Computed values

When the reaction Pt(CH3)2(cod)* → Pt(CH2)(CH3)(cod)* + H* on Pt(111) (cod: 1,5-cyclooctadiene) is calculated with rev-vdW-DF2 (remark: this method missed its lab check; it probably has a faster way to split), the activation energy from the adsorbed reactant is 0.77 eV and the transition-state energy referenced to the vapour-phase reactant is -1.33 eV.

When the recoil ejection of SiBr from the surface of (2×1)-reconstructed silicon (100) surface with one bromine atom bonded to each dimer atom (recoil: 17.36 eV to whole SiBr, direction: outward normal, Si-Si bonds to surface: 3, depth of group's Si below highest atom: 2.10 Å, cell: 1.18 nm², temperature: 0 K, one trajectory) is calculated with r2SCAN molecular dynamics, the height gain of the SiBr after 77.09 fs is 3.54 Å, the height gain of the SiBr after 90.5 fs is 4.06 Å and the height gain of the SiBr after 103.54 fs is 4.55 Å.

We ran HSE06 on r2SCAN geometries on anatase TiO2 (I41/amd) containing 1.8×10²¹ cm⁻³ substitutional Si on Ti sites (6.25% site fraction) (periodic neutral impurities, r2SCAN lattice of the undoped host, spin-orbit coupling neglected) (remark: not checked against measurements) and found that its VBM energy of the doped crystal relative to the pristine VBM, after alignment at the host cores is 0.066 eV, its unfolded weight at the valence band edge Ev is 96 %, its VBM weight on Si is 0.0 %, its ΔE_CBM (doped minus undoped, host cores aligned) is 0.083 eV, its fraction of spectral weight preserved at the conduction band edge is 93 % and its silicon character of the conduction band edge is 0.1 %.

We ran rev-vdW-DF2//r2SCAN+rVV10 on the reaction Hf(HCOO)4* → Hf vacancy + Hf(HCOO)4(g) at a top Hf atom (originally bonded to 6 F) on glassy HfOF2 (in-plane supercell area: 1.39 nm2) (remark: not checked against measurements; one site of one small amorphous model) and found that its energy to desorb the etch product is 3.49 eV.

We ran r2SCAN+rVV10 on the reaction O-Zr(NEtMe)3* + H2S → O-Zr(NEtMe)2(SH)* + HNEtMe (co-reactant's ligand exchange; following O-H* + Zr(NEtMe)4 → O-Zr(NEtMe)3* + HNEtMe; the grafted Zr is bonded to one O and one OH of the surface) on α-cristobalite SiO2(101) with 4.9 single silanols per nm² (1.63 nm² cell) (remark: not checked against measurements) and found that its E(pre-reaction complex) − E(surface) − E(gas-phase reactant) is -0.50 eV, its E(separated products) − E(separated reactants) is -0.22 eV, its net energy change from isolated reactants to isolated products at the most favorable site examined is -0.51 eV, its reaction energy ΔE from non-interacting reactants to adsorbed products, desorption not included is -1.19 eV and its desorption energy of the gas-phase product is 0.97 eV.

We ran PBEsol on r2SCAN geometries on Ge migration by the vacancy mechanism in NbAl3 [I4/mmm] (on Al's site, paired with a vacancy of Al, rich limits set by the pure elements or spontaneous vacancies, ignoring other compounds) (remark: the same calculation in r2SCAN missed its lab check; diffusion in real samples may be far faster) and found that its diffusion activation energy at the equilibrium vacancy concentration under Nb-rich conditions is 2.41 eV and its diffusion activation energy at the equilibrium vacancy concentration under Al-rich conditions is 2.98 eV.

When the etch step (*Ge)GeCl3 + HCl(g) → *GeH + GeCl4(g) (HCl breaking the last Ge-Ge back bond; once the site has reacted with 2 Cl2) on Cl/Si0.5Ge0.5(100)-(2×1) at a coverage of one Cl on each dimer atom (Ge center with initial d(Ge–Cl) = 2.17, 2.17, 2.18 Å and d(Ge–Ge) = 2.57 Å, breaking the 2.57 Å bond, cell area 1.22 nm²) is calculated with HSE06-D3(BJ)//r2SCAN+rVV10 (remark: r2SCAN+rVV10 missed its lab check on barriers; includes the strain of a crowded layer; may include the relief of strain in an etched pit; one random arrangement of the alloy), the reverse barrier from the adsorbed products is 2.36 eV.

When an ordered monolayer of the thiol C12H26S (R-SH → RS* + ½ H2, R = dodecyl) on bare Ni(111) (4.81 molecules per nm², 1 per cell) is calculated with rev-vdW-DF2 (remark: this kind of calculation missed its lab check; such tilts were far too large), the chain tilt with respect to the substrate normal is 33 deg.